[RPBE + transition-state theory with r2SCAN vibrations] ScSi (space group Cmcm), 0.2 at.% excess Si (remark: the same calculation in r2SCAN missed its lab check on diffusion in compounds; a lower path may exist): Arrhenius activation energy at 300 °C of the net-transport (not tracer) diffusivity of Sc (along c) = 2.00 eV, log10 of the net-transport (not tracer) diffusivity of Sc in cm²/s at 100 °C (along c) = -32.5, log10 of the net-transport (not tracer) diffusivity of Sc in cm²/s at 300 °C (along c) = -23.1, log10 of the net-transport (not tracer) diffusivity of Sc in cm²/s at 400 °C (along c) = -20.5